Calculated properties

r²SCAN predicts that SrNi$_3$Ga$_2$ in P6/mmm has a colour CIELAB (L*) of 79, a colour CIELAB (a*) of 5, a colour CIELAB (b*) of 22 and a colour CIELAB (C*) of 22.

HSE06 predicts that Ag2HgSnTe4 in I-42m has a calculated least direct gap of 0.27 eV and a calculated band gap with spin-orbit coupling of 0.00 eV.

r2SCAN shifted to the HSE06 gap predicts that AgSb5O13 in Cmcm has a refractive index at 589 nm (along a) of 1.96, a refractive index at 589 nm (along b) of 2.02 and a refractive index at 589 nm (along c) of 2.02.

r2SCAN+rVV10 predicts that the 189Os Mössbauer spectrum of Os$_2$O$_3$F$_7$ in P2$_1$/c has a mean isomer shift against a source of ¹⁸⁹Ir of -1.35 mm/s.